crystal & symmetry & theory & result \\
\hline
Li2LuYFe2H12 & I-42d & r2SCAN meta-GGA & theoretical density 4.71 g/cc; decomposition energy (negative if stable) 0 meV per atom; cohesive energy Ec 3.25 eV per atom \\
2H-WSe2 & - & an optimally tuned hybrid (PBE-based) & tuned SR EXX fraction 6.8 %; second central moment of the Wannier function used in the tuning procedure 4.38 Å² \\